First-principles data

| Formula | Symmetry | System | Theory | Remark | Result |
|---|---|---|---|---|---|
| amorphous oxide with a metal composition of In:Ga:Zn = 2:1:1 | - | Zn atom (bonded to 5 O at 2.01 to 2.15 Å), quenched sample no. 1, free of defects | HSE06 on r2SCAN geometries | such values missed their lab check; a learned potential made the glass | quadrupole coupling C_Q of ⁶⁷Zn -8.6 MHz |
| clean (100) surface of silicon with p(2×2) ordering of buckled dimers | - | surface Si atom (bonded to 3 Si, and to O of the adsorbate; 0.4 Å below the adsorbate-free surface's top heavy atom) beside intact adsorbed Si(OEt)4, adsorbate coverage of 0.85 per nm² | r2SCAN on r2SCAN+rVV10 geometries | at best metastable, as a reacted form is lower | Bader charge of Si (ground state) 0.29 e; Bader charge of Si (with the core hole, counting its charge) -0.48 e |
| gas-phase dissociative electron attachment e⁻ + AlCl2(OEt) → AlCl2⁻ + OEt | - | - | B2GP-PLYP-D3(BJ)//ωB97X-D3(BJ) | not checked against measurements; a structure keeps a stray imaginary mode | thermochemical threshold energy at 0 K 2.61 eV |
| Rh at an Hf site in a-Hf41Si11N48 | - | mean value over the sites sampled | RPBE on r2SCAN geometries | not checked against measurements; a learned potential made the glass; some hops don't start from their lowest state; sites were chosen for an easy hop of the host's atom | barrier to hop into a neighbouring Hf vacancy 0.82 eV |
| β-Ga2O3 | C2/m | interstitial Ga, net spin 1 μB at charge +2 and 0 μB at charge +1 | r2SCAN meta-GGA | one charge is never the lowest (negative U) | mass-weighted displacement ΔQ between the charge states (+2/+1) 2.56 amu^½ Å; largest displacement of an atom between the charge states (+2/+1) 0.22 Å |
| indium adatom on free-standing monolayer hexagonal BN | - | - | r2SCAN+rVV10+SOC | the conduction band edge is a weakly bound state; such values missed their lab check | transition level below conduction band (+1/0) 3.33 eV |
| aqueous-phase complex formation equilibrium [Y(H2O)8]³⁺ + H2PO4⁻ ⇄ [Y(H2PO4)(H2O)7]²⁺ + H2O | - | ligand, in any protonation state: phosphate | ωB97M-V/SMD//B3LYP-D4 with 12 explicit outer waters | this method missed its lab check; the method's mean absolute error on like measurements is 1.8 log units | log10 of the binding constant at 25 °C 2.6; standard Gibbs energy of reaction at 25 °C -14.7 kJ/mol |
| zinc-blende Si0.5Ge0.5 | #216 | W-on-Si substitution (WSi), atomically ordered alloy, net magnetization 2 μB/cell (q = 0), 1 μB/cell (q = -1) | HSE06 hybrid DFT | the same atoms are lower as another defect; the spin is unsure; such values missed their lab check | emission width at 0 K (hole capture at charge -1) 0.08 eV |
| layer of SiF adsorbed on the silicon-terminated (021) face of ZrSi2 (indexed with c < a < b) | - | 0.92 nm² of surface per periodic cell | RPBE//rev-vdW-DF2 | not checked against measurements | mean formation energy per adsorbate (1.1 per nm², against HF(g), SiH4(g) and H2(g)) -1.58 eV; mean formation energy per adsorbate (4.4 per nm², against HF(g), SiH4(g) and H2(g)) -1.10 eV; mean formation energy per adsorbate (6.6 per nm², against HF(g), SiH4(g) and H2(g)) -0.98 eV; mean formation energy per adsorbate (8.7 per nm², against HF(g), SiH4(g) and H2(g)) -0.89 eV; mean formation energy per adsorbate (10.9 per nm², against HF(g), SiH4(g) and H2(g)) -0.79 eV; mean formation energy per adsorbate (14.2 per nm², against HF(g), SiH4(g) and H2(g)) -0.46 eV |
| low-density a-InGaZnO4 (ρ = 4.75 g/cm³) | - | O atom (bonded to 1 Ga and 2 Zn; 2.85 Å from the defect) at an O vacancy holding one H (charge -1; as H on metal; the missing O was bonded to 1 In, 1 Ga and 1 Zn; nearest metals Zn at 1.6 Å, Ga at 2.0 Å, In at 2.5 Å, Ga at 3.2 Å and Zn at 3.7 Å) | r2SCAN meta-GGA | not checked against measurements; a learned potential made the glass; metals trap two of the electrons, and in HSE06 such forms are almost never as stable as charge +1; without the cell's charged background, about 0.2 eV higher per unit of positive charge; with the core hole its sign may differ | initial-state O 1s binding-energy shift (relative to its element's mean in the defect-free film) -0.49 eV; initial-state O 1s binding-energy shift (relative to the same atom without the defect) -0.24 eV |
| amorphous oxide with a metal composition of In:Ga:Zn = 4:2:3 | - | O atom (bonded to 2 In, 1 Ga and 1 Zn at 1.87 to 2.22 Å), quenched sample no. 3, free of defects | r2SCAN with semicore states | such values missed their lab check; a learned potential made the glass | quadrupole coupling C_Q of ¹⁷O 2.88 MHz |
| silylated a-SiO2 (OSiMe3: 2.1 nm⁻², OH: 2.1 nm⁻²) | - | etch step (*O)3Si(OH) + H2O(g) → (*O)2Si(OH)2 + *OH (H2O breaking the Si-O back bond), Si site with initial Si-O bond lengths of 1.60, 1.61, 1.62 and 1.65 Å, cleavage of the 1.65 Å bond, 1.45 nm² surface cell | rev-vdW-DF2//r2SCAN+rVV10 | not checked against measurements; one patch of a glass that a learned potential made; one site of one small amorphous model | adsorption energy before reaction (negative if bound) -0.51 eV; reaction energy (from the separated reactants to the product) -0.06 eV; reaction energy (from the separated reactants to the product, at the best site found) -0.13 eV |